Compound  Symmetry  Case  Functional  Result
MgSc2F8  Amm2, #38  -  HSE06  calculated least direct gap 7.08 eV
AcCd3N3  P6_3/mmc, #194  -  HSE06  calculated least direct gap 0.14 eV; density 8.36 g/cm³
Li2BeSe2  Ibam, #72  -  HSE06  calculated band gap 3.88 eV
K2PdAs2  Cmcm  -  r²SCAN+rVV10  volume 27.4 Å³ per atom
BaPt2Al2  P4/nmm, #129  wavelength: 633, thickness: 10  PBEsol, from the optical spectrum  plasma energy of the free electrons 4.70 eV
K4HCl2  R-3m, #166  -  PBE  density 1.53 g/cm³; energy above competing phases 39 meV/atom; cohesive energy 2.39 eV/atom; states at Fermi level 0.12 per eV per atom
RbZnSb3O6  P3  -  r²SCAN  formation energy -1.39 eV per atom
PbO  R3m  -  r²SCAN  hole mass in the heaviest direction 0.494 mₑ; holes' distance to the next band at their edge 2.65 eV
potassium tin trichloride (KSnCl3)  R3c, #161  -  PBEsol  formation energy -1.45 eV per atom
Mg(SCN)2  C2/m  -  r²SCAN+rVV10  lowest optical vibration at Γ 125 cm⁻¹; highest vibration at Γ, with the longitudinal shift 2235 cm⁻¹
Li2BeSi  P6_3/mmc, #194  -  PBEsol  resistivity at 300 K of a square wire 8 nm wide 40.9 μΩ cm
Na3Tl5Sb  P63/mcm  -  r²SCAN  density 7.97 g/cm³; energy above competing phases 118 meV/atom; cohesive energy 1.94 eV/atom; states at Fermi level 0.36 per eV per atom
Ca2YS3  P-3m1  -  r²SCAN, from the optical spectrum  plasma energy of the free electrons 3.42 eV
KNaAu2Te2  Ibam  -  vdW-DF3-opt2  density 6.01 g/cm³; energy above competing phases 53 meV/atom
Cs2BiReO6  R3, #146  -  r²SCAN  electronic permittivity 3.36; lowest optical vibration at Γ 41 cm⁻¹; highest vibration at Γ, with the longitudinal shift 905 cm⁻¹
beta-zirconium(II) iodide  -  -  Boltzmann equation in r²SCAN+rVV10  mean lattice thermal conductivity at 300 K by the Boltzmann equation in r2SCAN 4.55 W/(m K)